Relaxed structures from a DFT study of interstitial H in amorphous In-Y oxide (In:Y = 5:1)

They can include metastable forms and reference structures, such as a clean host or a free molecule. Learned potentials proposed many of the starting structures, and made any amorphous part.

A periodic cell (HIn50O90Y10, charge +1), relaxed in r2SCAN:
151
Lattice="12.6738 0 0 0 12.6738 0 0 0 12.6738" pbc="T T T"
In 11.006 8.393 0.209
O 5.155 1.279 0.312
In 10.361 5.381 0.571
O 0.474 11.143 0.645
O 8.382 2.082 0.765
O 3.951 6.757 0.814
O 7.193 7.424 1.061
O 9.96 10.091 1.121
In 10.386 1.952 1.247
O 5.904 4.243 1.152
In 1.144 0.397 1.274
O 0.719 2.515 1.317
In 1.87 7.394 1.3
O 5.433 9.565 1.412
Y 7.686 9.737 1.352
O 12.622 8.265 1.703
O 2.546 9.393 1.659
O 7.807 11.97 1.739
O 10.808 0.027 1.832
O 10.248 7.143 1.779
In 3.979 4.787 1.887
O 9.037 4.766 2.113
O 3.05 12.541 2.133
In 7.42 3.355 2.199
In 5.313 7.624 2.245
O 1.81 5.529 2.265
In 4.317 1.446 2.422
In 8.396 6.769 2.714
Y 0.742 10.093 2.837
Y 4.084 10.67 2.807
O 3.189 3.145 2.939
O 6.21 1.852 3.004
In 9.83 11.023 3.027
In 0.861 3.681 3.089
O 0.428 12.339 3.135
O 10.847 2.598 3.16
In 7.399 0.278 3.538
O 4.37 6.142 3.457
O 8.244 9.688 3.489
Y 11.683 7.38 3.669
O 11.977 5.032 3.766
O 6.742 7.293 3.793
In 11.596 0.893 4.001
O 11.411 9.818 3.959
O 5.841 11.564 3.992
In 9.953 4.292 4.092
O 1.376 8.151 4.123
O 8.003 3.557 4.241
In 2.421 6.362 4.246
O 9.456 0.028 4.324
O 0.859 2.043 4.43
O 9.646 6.532 4.372
O 4.693 9.054 4.401
O 2.324 10.743 4.359
In 1.809 0.104 4.74
O 3.82 0.947 4.731
In 6.729 9.607 4.94
O 1.671 4.633 5.09
Y 3.024 2.944 5.471
Y 5.616 6.425 5.512
O 7.039 1.081 5.608
O 4.836 4.198 5.635
In 2.914 9.123 5.655
O 12.273 12.479 5.695
O 12.055 7.011 5.823
In 6.724 3.258 5.857
In 11.397 10.607 5.896
In 5.221 12.491 5.86
In 12.416 4.946 5.992
O 3.46 6.984 5.959
O 10.252 4.573 6.259
In 9.024 6.449 6.337
O 9.392 10.745 6.273
O 7.337 8.182 6.435
In 8.646 0.042 6.49
O 7.322 5.295 6.508
O 6.572 11.014 6.628
O 1.969 0.826 6.837
H 2.857 11.795 6.823
O 3.484 11.039 6.871
O 12.35 3.104 7.157
O 10.247 1.202 7.389
O 12.447 9.821 7.402
In 12.552 0.972 7.452
In 0.259 7.791 7.49
In 8.728 9.327 7.638
O 2.26 8.631 7.672
O 2.79 3.493 7.78
O 0.954 5.765 7.805
Y 3.219 5.775 7.812
O 5.012 0.522 7.858
O 9.832 7.545 7.867
O 6.515 3.147 7.963
In 10.309 3.341 8.035
O 5.286 6.458 8.016
O 7.896 0.121 8.535
In 3.191 1.506 8.51
In 6.866 5.064 8.69
In 6.155 11.348 8.699
In 0.88 3.87 8.753
In 2.785 10.33 8.841
In 6.004 8.093 9.041
O 8.886 4.462 9.143
O 9.888 10.52 9.058
O 12.004 12.252 9.073
In 6.33 1.56 9.224
O 7.384 9.675 9.223
In 9.895 0.08 9.383
O 0.754 1.859 9.409
O 4.735 9.832 9.425
In 11.918 9.991 9.447
O 11.558 4.569 9.491
O 12.114 7.799 9.454
O 7.656 6.838 9.576
O 2.801 12.406 9.585
O 2.796 6.069 9.932
Y 9.993 6.484 9.868
O 10.145 2.117 9.968
O 4.368 2.138 10.25
O 1.197 10.436 10.296
O 5.961 12.425 10.548
In 0.88 12.663 10.504
Y 0.667 6.415 10.63
In 8.872 10.043 10.847
In 11.916 2.726 10.913
O 5.914 5.058 10.913
O 7.168 2.244 11.047
In 8.855 3.39 11.077
O 0.897 4.096 11.054
O 5.495 7.816 11.178
In 4.064 0.268 11.384
O 11.234 9.954 11.446
O 9.314 12.175 11.407
In 4.125 6.144 11.459
O 9.151 8.088 11.53
In 7.327 6.731 11.723
O 8.877 5.332 11.768
In 5.252 9.789 11.776
O 12.107 0.774 11.927
In 5.447 3.216 11.947
O 11.531 6.51 11.925
O 1.683 7.851 11.947
O 7.173 10.519 12.042
O 3.633 10.957 12.046
O 2.156 0.942 12.088
In 1.831 9.922 12.287
Y 7.361 0.262 12.427
In 1.974 2.999 12.385
O 10.729 3.427 12.507
O 3.58 4.202 12.497
In 11.062 11.667 12.663

A periodic cell (HIn50O90Y10, charge +1), relaxed in HSE06:
151
Lattice="12.6738 0 0 0 12.6738 0 0 0 12.6738" pbc="T T T"
In 11.001 8.383 0.217
O 5.151 1.282 0.298
In 10.353 5.356 0.546
O 0.49 11.159 0.657
O 8.329 2.041 0.837
O 3.947 6.749 0.799
O 7.222 7.43 1.037
O 9.941 10.082 1.128
O 5.878 4.221 1.181
In 1.2 0.388 1.284
In 10.319 1.94 1.27
O 0.786 2.501 1.325
In 1.87 7.413 1.312
O 5.42 9.538 1.438
Y 7.665 9.765 1.373
O 12.616 8.271 1.726
O 2.538 9.406 1.662
O 7.752 11.966 1.72
O 10.804 0.023 1.821
O 10.261 7.108 1.764
In 3.957 4.791 1.886
O 9.035 4.747 2.1
O 3.102 12.533 2.136
In 7.396 3.353 2.227
In 5.346 7.578 2.202
O 1.81 5.547 2.269
In 4.333 1.454 2.412
In 8.413 6.744 2.691
Y 4.086 10.648 2.846
Y 0.749 10.089 2.85
O 6.208 1.834 3.025
O 3.216 3.147 2.952
In 9.841 11.001 3.032
In 0.887 3.68 3.084
O 0.458 12.341 3.135
O 10.812 2.568 3.17
O 4.347 6.164 3.442
In 7.396 0.258 3.531
O 8.215 9.724 3.5
O 6.744 7.219 3.747
Y 11.696 7.356 3.664
O 11.979 5.004 3.756
In 11.618 0.885 3.974
O 11.414 9.829 3.975
O 5.829 11.576 4.011
In 9.955 4.283 4.084
O 1.398 8.157 4.121
O 7.994 3.589 4.247
O 9.438 0 4.303
In 2.421 6.373 4.259
O 0.864 2.041 4.412
O 9.661 6.53 4.354
O 2.328 10.749 4.37
O 4.715 9.061 4.468
In 1.814 0.112 4.76
O 3.809 0.957 4.768
In 6.729 9.651 4.973
O 1.676 4.632 5.069
Y 3.046 2.966 5.452
Y 5.606 6.437 5.486
O 7.056 1.095 5.612
O 4.852 4.2 5.631
In 2.922 9.133 5.671
O 12.25 12.492 5.686
O 12.102 6.989 5.807
In 6.733 3.272 5.862
In 11.387 10.627 5.902
In 5.232 12.522 5.87
In 12.424 4.933 5.974
O 3.459 6.971 5.976
O 10.256 4.577 6.241
In 9.018 6.458 6.306
O 9.397 10.776 6.323
O 7.39 8.206 6.391
In 8.653 0.066 6.496
O 7.312 5.324 6.496
O 6.55 11.039 6.643
H 2.848 11.817 6.845
O 1.942 0.809 6.854
O 3.468 11.06 6.89
O 12.351 3.112 7.144
In 12.537 0.978 7.447
O 10.244 1.221 7.388
O 12.363 9.777 7.41
In 0.259 7.78 7.49
In 8.749 9.32 7.648
O 2.229 8.675 7.654
O 2.788 3.491 7.781
O 0.972 5.759 7.81
Y 3.223 5.772 7.833
O 5.019 0.549 7.861
O 9.818 7.525 7.854
O 6.545 3.161 7.97
In 10.32 3.35 8.016
O 5.285 6.476 8.03
O 7.905 0.13 8.541
In 3.198 1.508 8.497
In 0.865 3.868 8.746
In 6.877 5.088 8.655
In 6.169 11.354 8.708
In 2.796 10.345 8.845
O 8.894 4.48 9.104
In 5.994 8.101 9.07
O 9.889 10.503 9.097
O 11.993 12.25 9.052
In 6.331 1.573 9.229
O 7.384 9.669 9.206
In 9.897 0.073 9.392
O 0.72 1.87 9.402
O 4.739 9.839 9.417
O 11.55 4.547 9.484
O 12.124 7.781 9.453
In 11.917 9.979 9.462
O 7.644 6.838 9.578
O 2.795 12.426 9.582
Y 9.997 6.492 9.853
O 10.134 2.118 9.954
O 2.799 6.088 9.951
O 4.378 2.136 10.243
O 1.2 10.447 10.282
O 5.965 12.44 10.541
In 0.873 12.672 10.477
Y 0.669 6.421 10.654
In 11.898 2.714 10.912
O 5.921 5.059 10.944
In 8.858 10.04 10.859
In 8.851 3.413 11.003
O 7.179 2.262 11.052
O 0.879 4.087 11.054
O 5.495 7.817 11.189
In 4.066 0.268 11.37
O 9.314 12.159 11.414
In 4.141 6.123 11.461
O 9.169 8.086 11.499
O 11.269 9.946 11.475
O 8.884 5.327 11.741
In 7.343 6.736 11.71
In 5.241 9.772 11.807
O 12.106 0.753 11.878
O 11.529 6.5 11.928
In 5.452 3.213 11.959
O 1.646 7.871 11.972
O 7.156 10.5 12.044
O 3.629 10.943 12.009
O 2.162 0.937 12.079
In 1.818 9.936 12.284
Y 7.355 0.267 12.426
In 1.975 2.987 12.356
O 10.696 3.388 12.511
O 3.575 4.185 12.5
In 11.076 11.665 12.664

A periodic cell (HIn50O90Y10, charge -1), relaxed in r2SCAN:
151
Lattice="12.6738 0 0 0 12.6738 0 0 0 12.6738" pbc="T T T"
In 11.062 11.691 0
In 1.772 3.344 0.054
In 10.922 8.431 0.139
O 5.216 1.279 0.336
In 10.386 5.395 0.554
O 0.501 11.221 0.614
O 8.529 2.058 0.762
O 3.898 6.745 0.896
O 7.158 7.422 1.075
O 9.909 10.131 1.105
In 10.59 1.981 1.247
O 5.919 4.212 1.208
In 1.223 0.43 1.287
In 1.739 7.278 1.326
Y 7.665 9.707 1.339
O 0.4 2.411 1.408
O 5.42 9.55 1.408
O 12.503 8.458 1.499
O 1.607 5.064 1.565
O 2.529 9.391 1.65
O 10.2 7.144 1.738
O 7.76 11.943 1.78
O 10.831 0.01 1.87
In 3.956 4.762 1.892
O 9.076 4.727 2.099
O 3.12 12.536 2.079
In 7.482 3.294 2.18
In 5.231 7.63 2.327
In 4.354 1.442 2.441
In 8.357 6.693 2.678
Y 0.73 10.116 2.736
Y 4.055 10.656 2.782
O 3.136 3.087 2.857
O 6.256 1.817 2.998
In 9.814 11.004 3.037
In 0.812 3.703 3.102
O 10.771 2.545 3.246
O 0.505 12.338 3.155
O 1.183 7.536 3.341
O 4.177 6.115 3.487
O 8.235 9.618 3.481
In 7.382 0.23 3.601
Y 11.621 7.386 3.571
O 11.924 5.035 3.76
O 6.683 7.068 3.758
O 11.454 9.812 3.95
In 11.655 0.871 3.999
In 9.931 4.274 4.119
O 5.815 11.517 4.056
O 7.974 3.577 4.248
O 4.742 8.982 4.322
O 2.349 10.697 4.324
O 9.438 12.647 4.349
O 0.881 2.045 4.434
O 9.612 6.518 4.351
In 2.419 6.53 4.54
O 3.821 0.935 4.742
In 1.843 0.032 4.856
In 6.729 9.614 4.945
O 1.654 4.671 5.004
Y 2.952 2.925 5.492
Y 5.646 6.28 5.515
H 1.558 8.433 5.524
O 7.022 1.038 5.64
O 4.863 4.098 5.585
O 12.339 12.476 5.718
O 12.13 7.112 5.766
In 6.733 3.18 5.881
In 3.138 9.244 5.866
In 11.505 10.572 5.899
In 5.133 12.39 5.931
In 12.4 5.028 5.981
O 3.64 6.995 6.103
O 10.254 4.623 6.272
In 8.991 6.476 6.315
O 9.506 10.707 6.262
O 7.371 8.166 6.372
In 8.629 12.639 6.514
O 7.345 5.249 6.553
O 6.762 11.044 6.646
O 1.978 1.05 6.829
O 3.777 10.897 6.923
O 12.359 3.162 7.131
O 10.253 1.211 7.375
In 0.441 7.876 7.445
O 12.623 9.91 7.423
In 12.562 1.026 7.458
In 8.725 9.344 7.612
O 0.997 5.8 7.734
O 2.834 3.581 7.813
O 5.045 0.524 7.89
O 9.801 7.55 7.859
O 6.567 3.129 7.998
In 10.32 3.369 8.031
Y 3.253 5.885 7.971
O 2.426 8.524 8.027
O 5.352 6.441 8.101
In 3.237 1.558 8.515
O 7.924 0.118 8.578
In 0.905 3.917 8.734
In 6.9 5.051 8.736
In 6.154 11.358 8.72
In 2.845 10.43 8.837
O 9.913 10.536 9.03
In 5.993 8.101 9.133
O 12.036 12.292 9.079
O 8.913 4.475 9.182
O 7.396 9.674 9.208
In 6.364 1.55 9.27
In 9.936 0.104 9.387
O 0.729 1.908 9.391
O 11.585 4.623 9.438
O 12.141 7.84 9.389
In 11.964 10.026 9.439
O 4.777 9.878 9.546
O 7.667 6.851 9.618
O 2.805 12.492 9.626
Y 9.996 6.499 9.85
O 10.166 2.151 9.951
O 2.781 6.032 10.044
O 4.439 2.159 10.231
O 1.218 10.512 10.33
In 0.897 0.059 10.556
Y 0.651 6.463 10.627
O 5.948 12.441 10.588
In 8.873 10.09 10.821
In 11.954 2.75 10.878
O 5.93 5.079 10.957
O 7.196 2.258 11.091
In 8.893 3.38 11.132
O 0.866 4.148 11.076
O 5.471 7.829 11.245
In 4.028 0.36 11.446
O 11.205 10.012 11.412
O 9.31 12.198 11.398
O 9.119 8.133 11.533
In 4.122 6.138 11.553
O 8.872 5.339 11.791
In 7.317 6.73 11.752
In 5.229 9.849 11.789
O 12.043 0.798 11.891
O 11.482 6.543 11.858
In 5.452 3.218 11.961
O 1.69 7.834 11.973
O 7.177 10.53 12.044
O 3.606 11.026 12.089
O 2.135 1.187 12.152
In 1.831 9.901 12.301
Y 7.381 0.269 12.465
O 10.774 3.469 12.475
O 3.629 4.165 12.474

A periodic cell (HIn50O90Y10, charge -1), relaxed in HSE06:
151
Lattice="12.6738 0 0 0 12.6738 0 0 0 12.6738" pbc="T T T"
In 1.793 3.329 0.028
In 11.075 11.69 0
In 10.92 8.421 0.155
O 5.213 1.284 0.323
In 10.369 5.361 0.533
O 0.511 11.227 0.628
O 8.417 2.003 0.881
O 3.905 6.747 0.873
O 7.191 7.435 1.06
O 9.887 10.13 1.116
O 5.885 4.201 1.235
In 1.258 0.426 1.278
In 10.438 1.964 1.296
In 1.751 7.296 1.331
O 0.483 2.41 1.405
O 5.403 9.525 1.43
Y 7.637 9.742 1.361
O 12.479 8.468 1.534
O 1.635 5.073 1.558
O 10.217 7.1 1.728
O 2.517 9.406 1.652
O 7.682 11.938 1.763
O 10.825 0.013 1.857
In 3.927 4.772 1.888
O 9.063 4.708 2.094
O 3.156 12.528 2.072
In 7.428 3.309 2.235
In 5.257 7.598 2.298
In 4.353 1.447 2.435
In 8.375 6.684 2.663
Y 0.727 10.123 2.737
Y 4.053 10.64 2.813
O 3.162 3.094 2.877
O 6.226 1.814 3.046
In 9.819 10.983 3.048
In 0.847 3.71 3.084
O 0.531 12.347 3.146
O 10.752 2.524 3.259
O 1.187 7.517 3.328
O 4.145 6.141 3.469
O 8.209 9.638 3.491
In 7.361 0.219 3.591
Y 11.641 7.365 3.56
O 11.93 5.01 3.749
O 6.675 6.975 3.713
In 11.708 0.888 3.969
O 11.454 9.831 3.966
In 9.934 4.275 4.114
O 5.798 11.526 4.076
O 7.977 3.592 4.27
O 9.623 6.521 4.34
O 2.348 10.708 4.324
O 9.39 12.615 4.324
O 0.895 2.053 4.419
O 4.768 8.981 4.375
In 2.407 6.542 4.559
O 3.806 0.937 4.772
In 1.853 0.035 4.866
O 1.661 4.672 4.992
In 6.731 9.65 4.976
Y 2.95 2.929 5.484
Y 5.618 6.257 5.476
H 1.602 8.431 5.477
O 7.028 1.049 5.648
O 4.869 4.084 5.584
O 12.201 7.093 5.747
O 12.332 12.495 5.702
In 6.731 3.179 5.889
In 3.151 9.251 5.877
In 11.496 10.603 5.904
In 5.129 12.402 5.946
In 12.412 5.019 5.963
O 3.638 6.954 6.121
O 10.262 4.631 6.255
In 8.977 6.485 6.292
O 7.426 8.197 6.35
O 9.513 10.746 6.316
O 7.325 5.277 6.539
In 8.629 12.665 6.511
O 6.737 11.065 6.659
O 1.963 1.061 6.836
O 3.752 10.918 6.919
O 12.362 3.174 7.12
O 10.253 1.23 7.368
O 12.553 9.866 7.422
In 12.554 1.037 7.451
In 0.44 7.863 7.459
In 8.761 9.338 7.627
O 2.825 3.579 7.833
O 1.009 5.794 7.752
O 9.804 7.531 7.842
O 5.054 0.541 7.895
O 6.592 3.143 8.007
In 10.339 3.377 8.009
Y 3.25 5.876 7.996
O 2.408 8.563 8.003
O 5.341 6.454 8.138
In 3.251 1.563 8.504
O 7.938 0.129 8.581
In 0.882 3.915 8.739
In 6.906 5.077 8.701
In 6.186 11.366 8.73
In 2.867 10.444 8.837
O 12.03 12.289 9.046
O 8.92 4.494 9.129
In 6.005 8.11 9.146
O 9.924 10.521 9.069
O 7.412 9.671 9.197
In 6.369 1.562 9.275
In 9.943 0.099 9.39
O 0.691 1.918 9.389
O 11.573 4.61 9.439
O 12.153 7.826 9.403
O 4.797 9.886 9.532
In 11.971 10.017 9.454
O 7.671 6.85 9.615
O 2.806 12.509 9.612
Y 10.009 6.509 9.835
O 10.168 2.154 9.931
O 2.78 6.06 10.071
O 4.457 2.157 10.228
O 1.226 10.525 10.317
In 0.899 0.063 10.518
O 5.957 12.455 10.581
Y 0.65 6.463 10.661
In 8.877 10.088 10.839
In 11.937 2.724 10.904
In 8.889 3.419 11.025
O 5.95 5.08 10.988
O 7.219 2.275 11.096
O 0.835 4.135 11.091
O 5.484 7.831 11.244
In 4.034 0.361 11.432
O 11.23 10.004 11.438
O 9.314 12.191 11.405
In 4.152 6.119 11.548
O 9.147 8.129 11.506
In 7.341 6.744 11.741
O 12.061 0.76 11.841
O 8.882 5.337 11.757
In 5.228 9.835 11.791
O 11.478 6.525 11.871
In 5.466 3.216 11.977
O 1.637 7.864 12
O 7.167 10.509 12.039
O 3.612 11.01 12.046
O 2.15 1.171 12.136
In 1.825 9.921 12.3
Y 7.367 0.271 12.466
O 10.706 3.403 12.491
O 3.636 4.155 12.466

A periodic cell (In50O90Y10), relaxed in r2SCAN:
150
Lattice="12.6738 0 0 0 12.6738 0 0 0 12.6738" pbc="T T T"
In 11.066 11.682 0.004
In 1.786 3.284 0.054
In 10.927 8.411 0.118
O 5.21 1.277 0.36
In 10.353 5.367 0.533
O 0.499 11.193 0.608
O 3.906 6.72 0.854
O 8.42 1.964 0.963
O 7.193 7.407 1.04
O 9.911 10.117 1.085
O 5.891 4.242 1.2
In 1.239 0.384 1.315
In 10.473 1.964 1.308
In 1.78 7.301 1.343
Y 7.662 9.687 1.327
O 0.427 2.383 1.401
O 5.42 9.503 1.437
O 12.517 8.389 1.491
O 2.544 9.396 1.612
O 1.628 5.11 1.674
O 10.217 7.126 1.715
O 7.778 11.905 1.816
O 10.868 0.004 1.896
In 3.916 4.737 1.887
O 9.069 4.722 2.111
O 3.138 12.434 2.102
In 7.415 3.34 2.237
In 5.297 7.532 2.237
In 4.323 1.385 2.447
In 8.403 6.726 2.686
Y 0.733 10.068 2.728
O 3.115 3.043 2.845
Y 4.076 10.571 2.825
In 9.774 11.006 3.012
O 6.174 1.871 3.086
In 0.762 3.643 3.104
O 0.558 12.278 3.193
O 10.847 2.561 3.267
O 1.257 7.739 3.416
O 4.143 6.128 3.463
Y 11.654 7.384 3.535
O 8.247 9.533 3.462
In 7.377 0.296 3.582
O 6.674 6.901 3.701
O 11.936 5.05 3.756
O 11.424 9.795 3.912
In 11.681 0.838 3.994
O 5.835 11.526 4.049
In 9.936 4.28 4.118
O 7.988 3.557 4.282
O 9.421 12.649 4.341
O 0.881 1.994 4.447
In 2.329 6.407 4.441
O 9.659 6.556 4.366
O 4.845 8.925 4.443
O 2.304 10.506 4.419
O 3.774 0.871 4.743
In 1.835 12.591 4.933
O 1.626 4.592 5.024
In 6.803 9.693 4.972
Y 2.898 2.844 5.481
Y 5.556 6.399 5.482
O 7 1.08 5.645
O 4.751 4.183 5.668
O 12.432 7.104 5.669
O 12.323 12.435 5.726
In 6.654 3.237 5.868
In 3.258 9.247 5.897
In 11.413 10.564 5.854
In 5.16 12.432 5.933
In 12.4 5.013 5.987
O 3.413 7.056 6.05
O 9.419 10.7 6.24
O 10.257 4.66 6.266
In 8.925 6.485 6.293
O 7.371 8.183 6.369
O 7.258 5.295 6.501
In 8.602 12.664 6.514
O 6.752 11.089 6.662
O 1.95 0.99 6.853
O 3.781 10.992 6.893
O 12.341 3.151 7.132
O 10.246 1.202 7.361
O 12.442 9.825 7.392
In 12.534 1.007 7.462
In 0.363 7.836 7.503
In 8.736 9.329 7.64
O 2.771 3.505 7.811
O 0.985 5.778 7.782
O 9.847 7.538 7.804
O 2.299 8.74 7.769
O 5.049 0.555 7.906
Y 3.254 5.714 7.869
O 6.498 3.166 7.997
In 10.313 3.363 8.001
O 5.277 6.508 8.02
In 3.24 1.547 8.525
O 7.913 0.154 8.588
In 6.851 5.093 8.682
In 6.154 11.384 8.731
In 0.855 3.893 8.766
In 2.833 10.523 8.787
O 9.886 10.544 9.039
O 8.882 4.496 9.098
In 5.957 8.126 9.098
O 12.021 12.274 9.077
O 7.375 9.685 9.21
In 6.361 1.582 9.287
In 9.919 0.104 9.393
O 0.679 1.897 9.414
O 12.135 7.824 9.436
In 11.944 10.035 9.433
O 11.549 4.62 9.457
O 4.736 9.889 9.5
O 7.639 6.869 9.554
O 2.793 12.515 9.645
Y 10.003 6.503 9.824
O 10.154 2.157 9.917
O 2.787 6.021 9.945
O 4.439 2.168 10.256
O 1.22 10.498 10.293
In 0.881 0.048 10.562
Y 0.655 6.423 10.648
O 5.947 12.453 10.599
In 8.858 10.099 10.832
In 11.917 2.719 10.922
O 5.912 5.086 10.924
In 8.872 3.432 11.008
O 7.213 2.266 11.13
O 0.829 4.127 11.121
O 5.454 7.834 11.213
O 11.209 10.004 11.408
O 9.302 12.202 11.417
In 4.034 0.36 11.461
In 4.09 6.136 11.5
O 9.116 8.128 11.492
O 8.866 5.355 11.737
In 7.306 6.741 11.701
In 5.215 9.845 11.767
O 12.036 0.768 11.879
O 11.47 6.514 11.854
In 5.448 3.23 11.972
O 1.721 7.806 11.96
O 7.153 10.528 12.05
O 3.601 11.019 12.059
O 2.139 1.149 12.177
In 1.833 9.888 12.268
Y 7.37 0.267 12.496
O 10.665 3.404 12.484
O 3.6 4.167 12.456

A periodic cell (HIn50O90Y10, charge +1), relaxed in r2SCAN:
151
Lattice="12.6738 0 0 0 12.6738 0 0 0 12.6738" pbc="T T T"
In 11.016 8.407 0.221
O 5.171 1.287 0.339
In 10.34 5.389 0.604
O 0.485 11.166 0.645
O 8.397 2.042 0.841
O 3.931 6.77 0.858
O 7.142 7.384 1.111
O 9.984 10.117 1.095
O 5.896 4.197 1.204
In 1.175 0.401 1.306
In 10.415 1.964 1.271
O 0.676 2.507 1.335
In 1.849 7.414 1.323
Y 7.737 9.648 1.272
O 5.467 9.572 1.399
O 2.54 9.412 1.649
O 12.599 8.28 1.724
O 10.846 0.036 1.847
O 10.221 7.155 1.787
O 7.838 11.908 1.811
In 3.967 4.783 1.902
O 3.093 12.546 2.082
O 9.014 4.755 2.153
In 7.42 3.311 2.25
O 1.786 5.531 2.269
In 5.26 7.654 2.326
In 4.302 1.471 2.451
In 8.381 6.768 2.74
Y 0.74 10.103 2.849
Y 4.085 10.681 2.764
O 3.145 3.144 2.93
O 6.207 1.798 3.047
In 9.795 11.048 2.987
In 0.833 3.68 3.111
O 10.891 2.613 3.179
O 0.479 12.342 3.177
O 8.295 9.569 3.415
O 4.357 6.09 3.486
In 7.364 0.214 3.604
Y 11.658 7.397 3.68
O 11.968 5.052 3.782
O 6.728 7.244 3.851
In 11.644 0.896 4.003
O 11.382 9.86 3.966
In 9.954 4.284 4.118
O 1.363 8.146 4.109
O 5.87 11.456 4.119
In 2.402 6.361 4.247
O 4.687 8.97 4.223
O 9.482 0.04 4.34
O 8.046 3.435 4.292
O 2.347 10.736 4.33
O 9.637 6.512 4.383
O 0.865 2.041 4.452
O 3.794 0.935 4.726
In 6.753 9.43 4.814
In 1.812 0.046 4.873
O 1.653 4.65 5.117
Y 2.953 2.928 5.517
Y 5.582 6.291 5.516
O 4.856 4.106 5.6
In 2.94 9.121 5.642
O 6.99 0.963 5.67
O 12.278 12.49 5.742
O 12.026 7.037 5.829
In 6.723 3.184 5.88
O 3.475 6.997 5.946
In 11.307 10.648 5.893
In 5.073 12.424 5.907
In 12.402 4.979 6.013
O 10.245 4.592 6.279
In 9.001 6.46 6.345
O 9.275 10.793 6.291
O 7.452 8.169 6.385
In 8.746 0.163 6.479
O 7.319 5.258 6.523
O 1.97 1.036 6.838
H 5.257 10.343 6.834
O 6.216 10.652 6.771
O 3.686 10.79 6.776
O 12.352 3.156 7.192
O 10.27 1.267 7.413
O 12.371 9.844 7.383
In 12.563 1.032 7.475
In 0.201 7.824 7.504
O 2.211 8.583 7.697
In 8.743 9.314 7.668
O 2.82 3.585 7.834
O 0.905 5.8 7.844
O 5.031 0.479 7.9
Y 3.153 5.923 7.867
O 9.83 7.528 7.899
O 6.55 3.133 7.987
O 5.283 6.483 8.026
In 10.319 3.401 8.068
O 7.897 0.087 8.508
In 3.22 1.551 8.524
In 6.857 5.076 8.696
In 2.816 10.408 8.694
In 0.901 3.902 8.783
In 6.179 11.363 8.848
In 5.973 8.105 9.113
O 9.893 10.537 9.066
O 12.003 12.287 9.07
O 8.874 4.494 9.17
O 7.396 9.666 9.25
In 6.344 1.568 9.259
In 9.899 0.095 9.407
O 0.742 1.894 9.432
In 11.939 10.026 9.45
O 11.545 4.598 9.533
O 12.08 7.832 9.48
O 4.721 9.856 9.501
O 7.633 6.85 9.615
O 2.818 12.447 9.578
Y 9.976 6.502 9.906
O 10.135 2.138 9.972
O 2.774 6.125 9.988
O 1.231 10.472 10.249
O 4.393 2.153 10.264
In 0.895 0.012 10.5
Y 0.636 6.446 10.647
O 5.984 12.486 10.611
In 11.911 2.745 10.925
O 5.9 5.064 10.949
In 8.888 10.065 10.864
O 7.189 2.252 11.088
In 8.858 3.413 11.086
O 0.887 4.126 11.083
O 5.473 7.818 11.228
In 4.058 0.294 11.416
O 11.243 9.966 11.443
O 9.313 12.191 11.422
In 4.108 6.145 11.508
O 9.092 8.131 11.625
O 8.861 5.346 11.8
In 7.294 6.717 11.764
In 5.224 9.791 11.836
O 12.098 0.788 11.906
O 11.494 6.524 11.938
In 5.455 3.217 11.979
O 1.631 7.879 11.976
O 7.16 10.548 12.038
O 2.149 0.976 12.098
O 3.631 11 12.1
In 1.828 9.947 12.255
In 1.946 3.027 12.428
Y 7.368 0.266 12.495
O 10.709 3.44 12.519
O 3.577 4.202 12.515
In 11.089 11.687 12.66
